Computed values

| Crystal | Space group | System | Method | Remark | Result |
|---|---|---|---|---|---|
| tetragonal FeCoPd<sub>2</sub> | I4/mmm, #139 | neutral Co<sub>Fe</sub>, calculated in a cell of 32 atoms | r2SCAN | - | density of states within about 0.4 eV of the Fermi energy 0.572 states/eV per atom; spin polarisation in the vicinity of the Fermi level -55.53 %; cell spin magnetic moment 46.43 μB; largest on-site spin moment 3.380 μB |
| BiGaO3 | Pcca | Al substituting for Ga, 25% Al | HSE06 | - | a-axis length 5.417 Å; unit cell dimension b 5.099 Å; cell length c 10.04 Å; avg. dopant–NN distance (4 neighbors) 1.786 Å; volumetric strain based on volume per atom -1.143 % |
| SiGeC4N8 | P-43m | - | PBEsol | doubtful: the cell and its end members may not have kept one structure | mixing enthalpy with respect to Pn-3m SiC<sub>2</sub>N<sub>4</sub> and Pn-3m GeC<sub>2</sub>N<sub>4</sub> -0.132 meV per atom |
| cubic ordered Hf<sub>0.5</sub>Ti<sub>0.5</sub>Mn<sub>2</sub> | F-43m, #216 | Zr<sub>Ti</sub>, site fraction 1/4 | PBEsol+DMFT | - | largest screened d-shell local moment in the paramagnetic phase 0.916 μB; largest equal-time local magnetic moment of any d shell 2.240 μB |
| tetragonal In<sub>2</sub>PbF<sub>4</sub> | I4/mmm, #139 | two-dimensional crystal, 3-layer stack | r2SCAN+rVV10 | - | average nearest-neighbor distance 2.460 Å; vertical height h between the lowest and highest atoms 21.56 Å; average interlayer spacing 7.872 Å |
| orthorhombic ordered RbI<sub>0.25</sub>Cl<sub>1.75</sub> | Amm2, #38 | - | PBEsol | - | volume per atom 36.7 A^3/atom |
| Ca2CdO3 | Immm | (001) surface, 15.0 Å film | r2SCAN | - | surface energy per unit area 1.63 J/m² |
| FeSi | Pm-3m | - | HSE06 | - | density of states within about 0.2 eV of the Fermi energy 0.071 states/eV per atom |
| rhombohedral La<sub>6</sub>Ir<sub>2</sub>CoAu | R3, #146 | Pt<sub>Ir</sub> (next to 1 Co and 6 La), site fraction 1/6 | AM05 | - | density of states within about 0.4 eV of the Fermi energy 0.847 states/eV per atom |
| tetragonal TaCo<sub>8</sub> | I4/mmm, #139 | - | PBEsol | - | lowest ω<sub>opt</sub>(Γ) (< 0 if imaginary) 129.6 cm^-1 |
| trigonal GeBi<sub>4</sub>Te<sub>7</sub> | P-3m1, #164 | Sc<sub>Bi</sub> (site 2 of 2), site fraction 1/12 | HSE06 | doubtful: it includes the strain energy of another functional's geometry | ΔE<sub>sub</sub> -2.94 eV |
| rhombohedral Al<sub>5</sub>PAsSb<sub>3</sub> | R3m, #160 | - | TPSS | - | calculated minimum direct band gap 0.601 eV |
| orthorhombic ordered Sc<sub>0.6</sub>Ga<sub>0.4</sub>N | Immm, #71 | (0 1 0) surface, film thickness 4.4 Å | HSE06 | - | calculated minimum direct band gap 2.375 eV |
| trigonal La<sub>3</sub>Rh<sub>9</sub>B<sub>2</sub>Ge | P-3m1, #164 | neutral B<sub>i</sub>, 30-site supercell, all Δμ = 0 relative to the elemental phases | mBEEF | doubtful: it includes the strain energy of another functional's geometry | E<sub>form</sub> 0.38 eV |
| tetragonal NbMo | P4/nmm, #129 | (1 0 0) surface, film thickness 9.0 Å | vdW-DF3-opt2 | doubtful: it includes the strain energy of another functional's geometry | surface energy per unit area 2.82 J/m² |
| rhombohedral ZrInSeS | R3m, #160 | W<sub>Zr</sub>, site fraction 1/7 | PBEsol | doubtful: the cells may differ in a second way, such as a distortion that only some of them made, so their differences needn't come from the stated change | density of states within about 0.4 eV of the Fermi energy 0.402 states/eV per atom |